With PBEsol, we obtain for YInSe2 (Amm2) a formation energy of -1.2 eV atom⁻¹. Calculations on La4Se3S (Pm-3m) with revTPSS yield a volume of 27 Å3/atom. Calculations on rock-salt ZrN (Fm-3m) (-1.6% biaxial strain in the (111) plane) with AM05 yield an average DOS within approximately ±0.2 eV of the Fermi level of 0.315 states/eV per atom, an average Fermi velocity of 10.28 10⁵ m/s and a ⟨σ_∥⟩ (tension positive) of -7.162 GPa. With DD-RSH-CAM, we obtain for Al2GaPAs2 (I-4m2) a calculated energy band gap of 2.1 eV. Calculations on CuLiNaPS4 (I-4) (+1.6% biaxial strain in the (001) plane) with r2SCAN yield a minimum optical phonon frequency ω_min at the Γ point (imaginary modes negative) of 75.76 cm⁻¹, an average ε_∞ of 5.092, a direction-averaged n(0) of 2.256 and a birefringence Δn (n_e − n_o) of -0.022. With PBEsol, we obtain for Zn5HgS3Se3 (P3m1) (remark: doubtful) an average ε_∞ of 7.537 and a direction-averaged n(0) of 2.745. Calculations on γ′-Co3Nb with WC yield an average DOS within approximately ±0.2 eV of the Fermi level of 0.970 states/eV per atom and an average Fermi velocity of 2.642 10⁵ m/s. Calculations on Ce2N2Se (P-3m1) (-3% biaxial strain in the (0001) plane) with PBEsol yield a minimum optical phonon frequency ω_min at the Γ point (imaginary modes negative) of 121.9 cm⁻¹. Calculations on ScPd2Sb (scandium palladium antimonide) (I4/mmm) with PET-MAD-S 1.6 (machine-learned potential) yield a formation energy of -0.9 eV atom⁻¹. Calculations on CdZn3W4O16 (P2) with AM05 yield a calculated energy band gap of 2.9 eV. With r²SCAN+SOC, we obtain for intermetallic CaCuIn2 (Cmcm) (at 1 GPa) an average DOS within approximately ±0.2 eV of the Fermi level of 0.277 states/eV per atom. With HSE03, we obtain for CdZrO3 (cadmium zirconium oxide) (Pnma) a calculated energy band gap of 3.9 eV. With HSE12, we obtain for intermetallic Cu3Al (I4/mmm) (remark: without LO-TO splitting) a maximum zone-center phonon frequency (no LO-TO splitting) of 277 cm⁻¹. Calculations on MgCdSnS3 (magnesium cadmium tin sulfide) (P3m1) (-0.5% biaxial strain in the (11-20) plane) with r2SCAN yield a strain energy E_s of 0.405 meV atom⁻¹ and a ⟨σ_∥⟩ (tension positive) of -0.629 GPa. Calculations on GaAl2BSb4 (Pm) with DD-r²SCANH yield a calculated energy band gap of 0.8 eV. With HSEsol, we obtain for WMoTe4 (R3m) a calculated lowest direct bandgap of 1.308 eV. With r2SCAN, we obtain for ZnLiNaSiSe4 (Pc) a static dielectric constant of 8. With GW (G0W0@PBEsol), we obtain for TaAs2 (tantalum arsenide) (P6_422) a calculated energy band gap of 0.0 eV. With HISS+SOC, we obtain for intermetallic Ta2W2Nb (I4mm) a volume of 17 Å3/atom. Calculations on intermetallic Sr2Au (Pnnm) with OFR2 yield a calculated energy band gap of 0.0 eV. With PBEsol, we obtain for NbAlSrBaO6 (F-43m) a static dielectric constant of 27. Calculations on MgZn5SSe5 (Pm) with PBEsol yield a harmonic mean of the directional hole effective masses of 0.274 m₀, a G_VRH of 26.17 GPa, a Hill-averaged Young's modulus of 69.03 GPa, a polycrystalline Poisson's ratio ν (Hill average) of 0.319 and a polycrystalline P-wave velocity of 4.523 km s⁻¹. With r2SCAN, we obtain for intermetallic MoNi3 (Pm-3n) a formation energy of 0.0 eV atom⁻¹. With HSE06, we obtain for CsOsF6 (R-3) (-3% uniaxial strain along [1-100]) a minimum optical phonon frequency ω_min at the Γ point (imaginary modes negative) of 38.40 cm⁻¹.